Compound & Symmetry & Case & Functional & Remark & Result \\
\hline
VBa$_2$S$_2$Se$_2$ & I4/mmm & - & r2SCAN meta-GGA & - & density of electronic states g(E) within roughly 0.2 eV on either side of the Fermi level 0.420 states/eV per atom; spin polarization ratio near the Fermi energy 93.04 %; largest single-site spin moment (m$_{max}$) 1.270 μ_B \\
W3As4 & I4/mmm & - & TM & - & density of electronic states g(E) within roughly 0.2 eV on either side of the Fermi level 0.581 states/eV per atom \\
Hf$_3$Se$_2$ & I4/mmm & - & optB88-vdW & - & density of electronic states g(E) within roughly 0.2 eV on either side of the Fermi level 0.327 states/eV per atom \\
Sn$_2$WNb$_5$ & P-4m2 & - & DFT (PBEsol) & - & density of electronic states g(E) within roughly 0.2 eV on either side of the Fermi level 1.044 states/eV per atom \\
Pt$_3$Rh$_2$La & Cmmm & - & vdW-DF2 & - & density of electronic states g(E) within roughly 0.2 eV on either side of the Fermi level 0.874 states/eV per atom \\
Hf$_2$TaZr & Fm-3m & - & r2SCAN meta-GGA & - & density of electronic states g(E) within roughly 0.2 eV on either side of the Fermi level 1.750 states/eV per atom; average Fermi velocity 3.330 10⁵ m/s; orientationally averaged unscreened plasma frequency 6.106 eV; directionally averaged resistivity–mean free path product 5.745 10⁻¹⁶ Ω m² \\
LuAsTe & P4/nmm & - & r2SCAN meta-GGA & - & density of electronic states g(E) within roughly 0.2 eV on either side of the Fermi level 0.331 states/eV per atom \\
Ni$_2$CoPtSi$_2$ & P4mm & - & DFT (PBEsol) & - & density of electronic states g(E) within roughly 0.2 eV on either side of the Fermi level 0.565 states/eV per atom; Hill-averaged shear modulus G$_H$ 69.39 GPa; Young's modulus E in the Hill approximation 189.1 GPa; c$_{11}$ 274.3 GPa; c$_{12}$ 212.5 GPa; c$_{13}$ 176.5 GPa \\
AlV$_6$Ge & Pm-3 & - & r2SCAN+SOC & - & density of electronic states g(E) within roughly 0.2 eV on either side of the Fermi level 1.198 states/eV per atom; largest single-site spin moment (m$_{max}$) 0.348 μ_B; magnitude of the largest atomic orbital magnetic moment 0.006 μ_B \\
L12 TiCo3 & Pm-3m & -1.5% biaxial strain in the (001) plane & LDA (VWN) & - & density of electronic states g(E) within roughly 0.2 eV on either side of the Fermi level 1.493 states/eV per atom; average Fermi velocity 2.258 10⁵ m/s; largest single-site spin moment (m$_{max}$) 0.000 μ_B \\
MnV$_2$ & I4/mmm & -1.5% biaxial strain in the (110) plane & HSE06 hybrid DFT & - & density of electronic states g(E) within roughly 0.2 eV on either side of the Fermi level 0.370 states/eV per atom; average Fermi velocity 5.834 10⁵ m/s; total energy per atom referenced to zero strain 7.327 meV per atom; mean in-plane stress σ$_∥$ (positive = tensile) -6.645 GPa \\
WTi & Pmm2 & - & MS-PBEl & doubtful: the average over energy may be far from the value at the Fermi level itself, and can even change the other way & density of electronic states g(E) within roughly 0.2 eV on either side of the Fermi level 0.801 states/eV per atom \\